Crystal	Symmetry	Theory	Remark	Bulk modulus divided by modulus of rigidity	Speed of longitudinal sound waves [km/s]	Transverse acoustic velocity [km/s]	Average sound velocity [km/s]	Debye temperature θD [K]	κL,min [W/mK]
orthorhombic YScS3	Pnma	r2SCAN meta-GGA	-	2.09	6.08	3.29	3.67	394	0.92
hexagonal Sc3Ru3SiP2	P-62m	r2SCAN meta-GGA	metallic, and in good metals electrons carry most of the heat	1.70	7.08	4.06	4.51	544	1.4
RhPtSn	P63/mmc	r2SCAN meta-GGA	metallic, and in good metals electrons carry most of the heat	5.23	4.22	1.65	1.87	219	0.65
monoclinic Y3Zn4Si2	C2/m	r2SCAN meta-GGA	metallic, and in good metals electrons carry most of the heat	1.53	5.34	3.16	3.50	386	0.89
Ca4Y3ScSe8	R-3m	r2SCAN meta-GGA	metallic, and in good metals electrons carry most of the heat	1.54	5.13	3.02	3.35	344	0.74
Ba2MoO5	P1	r2SCAN meta-GGA	-	2.20	3.78	2.01	2.25	249	0.60
cubic HoIn	Pm-3m	r2SCAN meta-GGA	metallic, and in good metals electrons carry most of the heat	2.75	3.24	1.60	1.80	181	0.41
Sr2ZnGe3	P63/mmc	r2SCAN meta-GGA	metallic, and in good metals electrons carry most of the heat	1.44	4.41	2.65	2.93	299	0.63
MnRh6Ga	P4/mmm	r2SCAN meta-GGA	metallic, and in good metals electrons carry most of the heat	2.35	5.69	2.96	3.31	412	1.1
tetragonal Sr2In5Sn	I4mm	r2SCAN meta-GGA	metallic, and in good metals electrons carry most of the heat	1.56	3.15	1.85	2.05	197	0.40
monoclinic Mg8NiZn2	C2/m	r2SCAN meta-GGA	metallic, and in good metals electrons carry most of the heat	1.78	5.38	3.05	3.39	378	0.90
Y5GaAl2	I4/mcm	r2SCAN meta-GGA	metallic, and in good metals electrons carry most of the heat	1.65	4.81	2.79	3.09	308	0.65
orthorhombic ordered Hf0.5Zr0.5Ir	Cmcm	r2SCAN meta-GGA	metallic, and in good metals electrons carry most of the heat	2.78	4.52	2.23	2.51	284	0.73
V5W2Mo4	C2/m	r2SCAN meta-GGA	metallic, and in good metals electrons carry most of the heat	2.97	5.83	2.81	3.16	385	1.1
Y2FeRh2Ir2B4	Fmmm	r2SCAN meta-GGA	metallic, and in good metals electrons carry most of the heat	1.80	6.00	3.39	3.77	477	1.3
Ba3V2O8	R-3m	r2SCAN meta-GGA	-	2.26	4.94	2.61	2.92	345	0.89
rhombohedral Ni3PdGa3Al	R3	r2SCAN meta-GGA	metallic, and in good metals electrons carry most of the heat	2.38	5.51	2.86	3.20	407	1.1
monoclinic GeSb	C2/m	r2SCAN+rVV10	-	1.39	3.28	1.99	2.20	215	0.44
Ag5Al2	C2/c	r2SCAN meta-GGA	metallic, and in good metals electrons carry most of the heat	3.33	4.22	1.96	2.20	257	0.70
rhombohedral Ba7Pd(BO3)6	R-3	r2SCAN meta-GGA	-	2.31	4.72	2.47	2.76	336	0.90
monoclinic CaAu(SeO3)2	C2/c	r2SCAN meta-GGA	-	2.84	3.80	1.86	2.09	250	0.68
tetragonal K2CoV2O7	P-421m	r2SCAN+U	-	2.23	4.78	2.54	2.83	331	0.84
CaFe4Sn6	I-42m	r2SCAN meta-GGA	metallic, and in good metals electrons carry most of the heat	1.74	3.97	2.27	2.52	274	0.63
Sr2CdUO6	P21/c	r2SCAN meta-GGA	-	2.64	5.06	2.54	2.85	344	0.93